DFT results

| compound | symmetry | system | method | formation energy with Fermi level at valence band top (charge +1) [eV] | formation energy with Fermi level at valence band top (charge -1) [eV] |
|---|---|---|---|---|---|
| monoclinic Sr3B6O11F2 | P21, no. 4 | fluorine-on-oxygen antisite, lattice site 2a (0.31 0.02 0.69), growth environment most favourable for its incorporation | r2SCAN with HSE06 band edges | -2.51 | 7.52 |